Nb2 cluster adsorbed on clean GaAs(110)
functional: r2SCAN+rVV10
remark: this method missed its lab check; reactions weren't searched for, so a lower one may exist
ΔE (surface-bond-breaking vs lowest-energy intact configuration): -0.36 eV

Rh_3/NH-TiN(111) (full NH layer on the next N sites)
functional: r2SCAN+rVV10
remark: an idealized termination; this method missed its lab check; reactions weren't searched for, so a lower one may exist
ΔE (surface-bond-breaking vs lowest-energy intact configuration): -3.77 eV

a 3-atom Nb cluster on bare tetragonal W2N(001), of the β-Mo2N type
functional: PBEsol
remark: the surface is metastable, as it has a lower form; the same calculation in r2SCAN+rVV10 missed its lab check; reactions weren't searched for, so a lower one may exist
ΔE (surface-bond-breaking vs lowest-energy intact configuration): -0.81 eV

a 2-atom Fe cluster on monolayer MoTe2
functional: r2SCAN+rVV10
remark: this method missed its lab check; reactions weren't searched for, so a lower one may exist
ΔE (surface-bond-breaking vs lowest-energy intact configuration): -1.79 eV

Al3 cluster adsorbed on clean RuO2(110)
functional: PBEsol
remark: the slab's magnetism may be an artefact; the same calculation in r2SCAN+rVV10 missed its lab check; reactions weren't searched for, so a lower one may exist
ΔE (surface-bond-breaking vs lowest-energy intact configuration): -2.79 eV

4-atom niobium cluster on an unsupported MoS2 monolayer with one out of 16 upper-layer S atoms missing
functional: r2SCAN+rVV10
remark: this method missed its lab check; reactions weren't searched for, so a lower one may exist
ΔE (surface-bond-breaking vs lowest-energy intact configuration): -3.09 eV

Ta cluster with 4 atoms on Pt(111)
functional: r2SCAN+rVV10
remark: this method missed its lab check; reactions weren't searched for, so a lower one may exist
ΔE (surface-bond-breaking vs lowest-energy intact configuration): -3.57 eV

Sn_6 on bare Ge(100)-p(2×2) with tilted (buckled) dimers
functional: r2SCAN+rVV10
remark: this method missed its lab check; reactions weren't searched for, so a lower one may exist
ΔE (surface-bond-breaking vs lowest-energy intact configuration): -0.18 eV

cluster of 4 Ta atoms on the clean β-Si3N4(0001) surface
functional: r2SCAN+rVV10
remark: the surface is metastable, as it has a lower form; this method missed its lab check; reactions weren't searched for, so a lower one may exist
ΔE (surface-bond-breaking vs lowest-energy intact configuration): -0.05 eV

Ru_6 on hydroxylated monoclinic HfO2(-111), terminal OH density 2.3 nm⁻², bridging OH density 2.3 nm⁻²
functional: r2SCAN+rVV10
remark: this method missed its lab check; reactions weren't searched for, so a lower one may exist
ΔE (surface-bond-breaking vs lowest-energy intact configuration): -0.44 eV